Simulation summary

A surface Al atom (bonded to 3 N; 2.0 Å below the adsorbate-free surface's top heavy atom) beside intact adsorbed MoO2Cl2 on AlN(0001), with three F for every four top Al atoms (coverage 1.00 per nm²) was studied in r2SCAN ΔSCF on r2SCAN+rVV10 geometries (remark: its lab check passed, but had no case like this; the slab has an unscreened polarization field; the slab's own field lowers the top's lines by roughly 0.55 eV against the substrate's; its calibration, in a metal, may not carry over; a bond of the surface opens), where its core-level Al 2p3/2 binding energy (from the vacuum level of the adsorbate-free surface, calibrated to one measured line) equals 80.74 eV. Within r²SCAN, H interstitial in 4:1:1 (In:Sn:Zn) amorphous In-Sn-Zn oxide (sample-averaged, EF = CBM, ½H2 reference) (remark: a learned potential made the glass; the activation energy is too high, to judge by measurements on In-Ga-Zn oxides) is found to have a lowest formation energy plus long-range migration barrier (charge +1) of -0.41 eV. gaseous Ag(O2CH) (name: (formato)silver) was studied in G0W0@ωB97X-D3(BJ)//ωB97X-D3(BJ) (remark: not checked against measurements), where its binding energy of occupied level 1 (counted from the highest, with levels of like energy grouped) equals 9.8 eV, its binding energy of occupied level 2 (counted from the highest, with levels of like energy grouped) equals 10.4 eV, its binding energy of occupied level 3 (counted from the highest, with levels of like energy grouped) equals 10.6 eV, its binding energy of occupied level 4 (counted from the highest, with levels of like energy grouped) equals 12.9 eV, its binding energy of occupied level 5 (counted from the highest, with levels of like energy grouped) equals 13.2 eV and its binding energy of occupied level 6 (counted from the highest, with levels of like energy grouped) equals 14.4 eV. the Si(CH2CH3)(CH3)3 + Zn(C2H5)2 → Si(CH2CH3)2(CH3)2 + Zn(C2H5)(CH3) TS (ligand exchange, gas phase) (on the singlet potential energy surface) was studied in ωB97X-D3(BJ), where its magnitude of the imaginary frequency equals 251 cm-1, its Si-Zn distance (additional bond between the two reactants) equals 2.47 Å, its Si-Zn Mayer bond order (additional bond between the two reactants) equals 0.27 and its total Hirshfeld charge on the first reactant's atoms equals -0.08 e. Within RPBE//rev-vdW-DF2, NH3* dissociation to NH2* and H* on Rh(111) with 1.9 preadsorbed methylcyclopentadienyl groups per nm² (A = 1.57 nm²) (remark: not checked against measurements) is found to have a reaction energy (each species adsorbed separately) of 0.16 eV. splitting of Hf(NH2)F2* into HfF2* + NH2* on the mixed hafnium/nitrogen-terminated HfN(100) surface was studied in r2SCAN+rVV10//rev-vdW-DF2 (remark: the same calculation in rev-vdW-DF2 missed its lab check), where its activation barrier from the adsorbed reactant equals 1.14 eV. Within r2SCAN + T-matrix and Boltzmann transport, N on O's site in wurtzite ZnO in P63mc (charge +1, 2 unpaired electrons, no free-carrier scattering, 1e20 defects/cm³) (remark: this method missed its lab check on dopants that give free carriers; the defect's scattering is probably a little low; leaves out scattering by the defect's spin or reorientation; the longest shear waves are probably too slow; sensitive to a small gap between the defect's levels) is found to have a mean phonon-defect scattering rate from the force-constant change alone (0.5 THz) of 0.18 ns⁻¹ and a mean phonon-defect scattering rate from the force-constant change alone (1 THz) of 1.9 ns⁻¹. An O atom (neighbours Zn at 1.82 Å (which has 3 O), Zn at 1.94 Å (4 O), Zn at 1.94 Å (4 O); 3.07 Å from the defect) at an O vacancy with one H 2.4 Å away (charge 0; as H on metal; the missing O was bonded to 1 Ga and 3 Zn; the metals nearest to the vacant site are Ga at 1.7 Å, Zn at 2.1 Å, Zn at 2.1 Å, Zn at 2.5 Å and Ga at 3.2 Å) in amorphous Ga-Zn oxide (Ga:Zn = 1:5) was studied in LAK on r2SCAN geometries (remark: a learned potential made the glass; this form is never the stable one in HSE06), where its net s spin on the atom (in its PAW sphere) equals 0.004 electrons and its net p spin on the atom (in its PAW sphere) equals 0.054 electrons. a shorted metal-ferroelectric-metal structure of Pca2_1 Hf0.5Zr0.5O2(001) with O-terminated RuO2(100) as top and bottom electrodes (8 cation planes thick, ordered alloy, rutile RuO2 strained to fit the film, abrupt single-domain model, polarization counted from cubic fluorite, with 1/2 H added for each outermost cation at its top interface, polarized toward the top interface, planes counted from the interface that the polarization points away from) was studied in r2SCAN+rVV10 (remark: not checked against measurements; an electrode reconstructed), where its mean cation Bader charge in cation plane 7 equals 2.67 e and its mean cation Bader charge in cation plane 8 equals 2.62 e. Within PBEsol on HSE06 geometries, the Al_{Ti}-F_{O} associate in rutile (titanium dioxide) (charge -1, spin 1/2, about C1 symmetry, nucleus: Ti with 6 O at 1.92 to 2.00 Å, 3.57 Å from the atom with the most spin, mean of 2 alike) (remark: hardly checked against measurements for such a metal; much of the isotropic part may be the PAW potential's error; the orbital term is left out, and may be large) is found to have an isotropic ⁴⁷Ti hyperfine coupling a of -0.26 MHz. Within r2SCAN on HSE06 geometries, Sn on Ge's site next to interstitial H in zinc-blende SiGe in F-43m (an ordered alloy, charge 0, spin 1/2, about C3v symmetry, nucleus: Ge with 4 Si at 2.40 Å, 4.04 Å from the atom with the most spin, mean of 3 alike) (remark: this charge is never the stable one; sensitive to the k-mesh; rough, as it's sensitive to the k-mesh; the isotropic part lacks core polarization) is found to have an isotropic ⁷³Ge hyperfine coupling a of -4.02 MHz and an axial ⁷³Ge hyperfine coupling b (A∥ = a + 2b) of -1.52 MHz. Within HSE06, the O_{C}-Ti_{Si} associate in 4H-silicon carbide (4H polytype, charge -1, spin 1/2, on the hexagonal site of C and the quasi-cubic site of Si, about Cs symmetry, nucleus: Ti with 1 O at 2.04 Å, 3 C at 2.07 to 2.30 Å and 1 Si at 2.61 Å, part of the defect and with the most spin) (remark: transition-metal guests' couplings missed their lab check; much of the isotropic part may be the PAW potential's error; the orbital term is left out, and may be large) is found to have an isotropic ⁴⁷Ti hyperfine coupling a of 23.4 MHz. W-substituted R3m InGaZnO4 (Zn-site fraction 4%, dopant density 4.9×10²⁰ cm⁻³) (layered crystal, Ga and Zn never sharing a layer, neutral dopant supercell, cell not relaxed after doping (undoped r2SCAN lattice), 3m site, no spin-orbit) was studied in LAK on r2SCAN geometries (remark: not checked against measurements), where its Fermi level above the conduction band edge equals 1.091 eV. GaN (hexagonal, P63mc) with 6.25% Al occupancy on the Ga site (2.7×10²¹ cm⁻³) (periodic charge-neutral doping, pristine r2SCAN lattice constants, SOC not included) was studied in HSE06 on r2SCAN geometries (remark: not checked against measurements), where its number of free carriers per dopant in the host's bands equals 0.00, its computed band gap of the undoped host equals 3.199 eV and its computed gap between the doped cell's filled and empty bands (at the sampled k-points) equals 3.288 eV. H2O(a) → OH(a) + H(a) on Si-terminated t-WSi2(112) predosed to a coverage of 14.5 O atoms/nm² (A = 1.24 nm²) was studied in harmonic transition-state theory on optB88-vdW//rev-vdW-DF2 (remark: the same calculation in rev-vdW-DF2 missed its lab check on clean surfaces' barriers; the layer has a lower arrangement that the search missed; the surface itself rearranges; the layer rearranges into a higher form than its reference, and a lower one may exist; may include a further rebuilding of the surface; any barrier to entering the layer is left out; only an estimate, as no saddle converged), where its log10 of the reaction probability per collision from the gas (300 °C, if the layer doesn't block it) equals -5.1. Within HSE06-D3(BJ)//r2SCAN+rVV10, the reaction O-AlEt2* + H2 → O-AlHEt* + C2H6 (co-reactant's ligand exchange; following O-H* + AlEt3 → O-AlEt2* + C2H6; the grafted Al is bonded to one O and one OH of the surface) on SiO2(101) (α-cristobalite, 4.9 single silanols/nm²) (simulation cell of area 1.63 nm²) (remark: r2SCAN+rVV10 missed its lab check on barriers; includes a rearrangement after desorption) is found to have an overall barrier (largest rise from any state to a later one, desorption included) of 1.58 eV. the reaction Al(C2H5)(acac)* → Al(acac)* + C2H5* on Al/Cu-terminated η2-CuAl(001) (axes b < c < a) (acac: acetylacetonate) was studied in harmonic transition-state theory on RPBE//rev-vdW-DF2 (remark: the barrier may be too low, as DFT didn't follow the whole path; a much lower path may exist), where its log10 of the forward rate constant in s⁻¹ (200 °C) equals 0.4, its log10 of the forward rate constant in s⁻¹ (300 °C) equals 2.8, its log10 of the forward rate constant in s⁻¹ (400 °C) equals 4.5 and its log10 of the backward rate constant in s⁻¹ (300 °C, per site at unit coverages) equals 8.1. An In atom (neighbours O at 2.13, 2.16, 2.18 and 2.19 Å; H at 1.78 Å; nearest metal Zn at 3.13 Å; 1.78 Å from the defect) at interstitial H (charge -1; as H on metal; nearest metals In at 1.8 Å, Zn at 2.5 Å, Ga at 2.9 Å, In at 3.1 Å and Ga at 3.1 Å) in non-crystalline InGaZnO4 formed by cooling at 3 kelvin per picosecond was studied in r²SCAN (remark: not checked against measurements; a learned potential made the glass; usually not the lowest form at this charge; includes a lasting rearrangement of the glass; without the cell's charged background, about 0.2 eV higher per unit of positive charge; with the core hole its sign may differ), where its initial-state In 1s binding-energy shift (relative to its element's mean in the defect-free film) equals -0.08 eV and its initial-state In 1s binding-energy shift (relative to the same atom without the defect) equals -0.51 eV. Within r²SCAN, an O atom (bonded to 3 In and 1 Ga; 3.78 Å from the defect) at an O vacancy (charge +2; the missing O was bonded to 2 In and 1 Ga; nearest metals Ga at 2.0 Å, In at 2.3 Å, In at 2.5 Å, Ga at 2.7 Å and In at 3.0 Å) in indium gallium oxide (amorphous, 2 In per 1 Ga) (remark: not checked against measurements; a learned potential made the glass; without the cell's charged background, about 0.2 eV higher per unit of positive charge; with the core hole its sign may differ) is found to have an initial-state O 1s binding-energy shift (relative to its element's mean in the defect-free film) of -0.40 eV and an initial-state O 1s binding-energy shift (relative to the same atom without the defect) of -0.01 eV. Within r2SCAN on HSE06 geometries, the Ge_{Al}-Mg_{Al} associate in α-alumina in R-3c, rhombohedral (charge +1, spin 1/2, about C1 symmetry, nucleus: O with 4 Al at 1.87 to 2.03 Å, 2.56 Å from the atom with the most spin) (remark: HSE06, which gave the structure, may spread the hole too far; the sign means little, as η is near 1) is found to have a quadrupole coupling eQVzz/h of ¹⁷O of -0.97 MHz. Within r²SCAN, a pair of substitutional copper atoms on the Ru sublattice of ruthenium in P63/mmc, hexagonal (supercell of 96 sites, pair distance 3.78 Å, ideal sites 3.79 Å apart, 4 shared host neighbours) (remark: this method missed its lab check on indium's pairs in Cu and Ag) is found to have a binding energy (positive if they attract) of 0.016 eV. Within DD-r2SCAN + one-dimensional multiphonon theory with HSE06 coupling, a Zn_{Sn} center in tetragonal rutile tin dioxide (net spin moment: 3 μB for charge +1, 2 μB for charge 0) (remark: the same atoms are lower as another defect; the carrier changes its orbital on the way; from an extrapolated curve; other routes probably dominate; such values missed their lab check badly, and real capture can be far faster) is found to have a direct multiphonon capture cross-section at 300 K (electron capture at charge +1) of 3.1e-21 cm². Within harmonic transition-state theory on optB88-vdW//rev-vdW-DF2, the reaction NiCp(NO)* → Ni(NO)* + (Cp)* on Al/Ni-terminated NiAl(110) precovered with 22.4 Ni per nm² (A = 0.94 nm²) (remark: the same calculation in rev-vdW-DF2 missed its lab check on clean surfaces' barriers; the surface itself rearranges; the layer rearranges into a higher form than its reference, and a lower one may exist; only an estimate, as no saddle converged; may be too fast, as any rise to the separated fragments isn't counted) is found to have a log10 of the reaction probability per collision from the gas (300 °C) of 0.0. Within r²SCAN, polar orthorhombic (Pca21) Hf0.25Zr0.75O2 with Sc on 12.5% of the cation sites and compensating vacancies on 3.12% of the O sites (stress-free, one quasi-random Zr21Hf7Sc4O62 cell) (remark: not checked against measurements) is found to have a Hill bulk modulus of 198 GPa and a Hill shear modulus of 85 GPa. Within RPBE on r2SCAN geometries, a Cr_{Ti} center in titanium in P63/mmc, hexagonal (remark: not checked against measurements) is found to have a solution energy (against bulk Cr) of 0.72 eV. Within harmonic transition-state theory on r2SCAN+rVV10//rev-vdW-DF2, the reaction SiH2I2* → SiH2I* + I* on Si-terminated MnP-type RhSi(011) (axes b < a < c) precovered with 8.8 Cl per nm² (1.58 nm² cell) (remark: the same calculation in rev-vdW-DF2 missed its lab check on clean surfaces' barriers; a lower path may have been missed) is found to have a log10 of the forward rate constant in s⁻¹ (200 °C) of 2.2, a log10 of the forward rate constant in s⁻¹ (300 °C) of 4.1, a log10 of the forward rate constant in s⁻¹ (400 °C) of 5.4 and a log10 of the backward rate constant in s⁻¹ (300 °C, per site at unit coverages) of -3.9. Within r²SCAN, an O atom (bonded to 1 Ga and 3 Zn; 3.66 Å from the defect) at an O vacancy holding one H (charge -1; as H on metal; the missing O was bonded to 2 Ga and 2 Zn; nearest metals Ga at 1.8 Å, Zn at 2.1 Å, Zn at 2.1 Å, Ga at 2.4 Å and Ga at 3.3 Å) in gallium zinc oxide (amorphous, 2 Ga per 1 Zn) (remark: such values missed their lab check; a learned potential made the glass; metals trap two of the electrons; includes a lasting rearrangement of the glass) is found to have a quadrupole coupling C_Q of ¹⁷O of -4.07 MHz and a field-gradient asymmetry η of 0.49. The reaction Si-O + H2 → Si-H + H-O of one molecule with one Si-O bond in ZrSiO4 glass (for a representative 1.65 Å bond between the Si under attack (bound to 4 O) and the leaving-group O (bound to 1 Si and 2 Zr, at 98° and 139° to the bond)) was studied in transition-state theory on r2SCAN+rVV10 (remark: not checked against measurements; a learned potential made the glass; the search is unsure in glasses with a metal; includes the molecule's move from another atom, where it may react more easily; the attacked bond doesn't fully break; no tunnelling or back reaction), where its log10 of the rate constant in s⁻¹ (once the molecule is beside the bond, 400 °C) equals -4.9 and its log10 of the rate constant in s⁻¹ (once the molecule is beside the bond, 900 °C) equals 2.5. An O atom (bonded to 2 In, 1 Ga and 1 Zn; 2.55 Å from the defect) at an O vacancy (charge +2; the missing O was bonded to 4 In; nearest metals In at 2.0 Å, In at 2.6 Å, In at 2.6 Å, In at 2.7 Å and In at 3.6 Å) in amorphous In-Ga-Zn-O (In:Ga:Zn = 4:1:1) was studied in HSE06 on r2SCAN geometries (remark: such values missed their lab check; a learned potential made the glass; includes a lasting rearrangement of the glass), where its quadrupole coupling C_Q of ¹⁷O equals -1.82 MHz. Within r2SCAN with semicore states, a Zn atom (bonded to 4 O at 1.96 to 2.06 Å) in indium zinc oxide (amorphous, 1 In per 2 Zn) (no defects, quench #3) (remark: such values missed their lab check; a learned potential made the glass; the sign means little, as η is near 1) is found to have a quadrupole coupling C_Q of ⁶⁷Zn of 12.1 MHz. An O atom (bonded to 3 In; 2.98 Å from the defect) at interstitial H (charge -1; as a hydroxyl; nearest metals In at 2.5 Å, In at 2.5 Å, In at 2.5 Å, Ga at 2.9 Å and Ga at 3.1 Å) in indium gallium oxide (amorphous, 1 In per 2 Ga) was studied in r²SCAN (remark: such values missed their lab check; a learned potential made the glass; metals trap two of the electrons, and in HSE06 such forms are almost never as stable as charge +1; includes a lasting rearrangement of the glass), where its quadrupole coupling C_Q of ¹⁷O equals 5.02 MHz and its field-gradient asymmetry η equals 0.13. gaseous Ti(OMe)4(NHMe2) (name: (dimethylamine)tetramethoxotitanium) was studied in ωB97M-V//ωB97X-D3(BJ), where its O 2p share of the orbital emptied by vertical ionization equals 72 %, its H 1s share of the orbital emptied by vertical ionization equals 13 %, its N 2p share of the orbital emptied by vertical ionization equals 8 %, its C 2p share of the orbital emptied by vertical ionization equals 5 % and its root-mean-square radius of the orbital emptied by vertical ionization equals 2.2 Å.